Calculated properties

| Compound | Space group | Case | Functional | Remark | Lattice thermal conductivity at 300 K (perpendicular to c) [W/(m K)] | Lattice thermal conductivity at 300 K (along c) [W/(m K)] |
|---|---|---|---|---|---|---|
| ZnInGaO4 | R3m | B on In's site, ordered model, charge +3, 1 unpaired electron, B relaxed off the site, no free-carrier scattering, 1e20 defects/cm³ | PBEsol (partly with r²SCAN force constants) + T-matrix and Boltzmann transport | the same calculation in r2SCAN missed its lab check on dopants that give free carriers; the defect's scattering is probably a little low; leaves out scattering by the defect's spin or reorientation; the real, disordered material conducts heat much less well | 15.3 | 11.5 |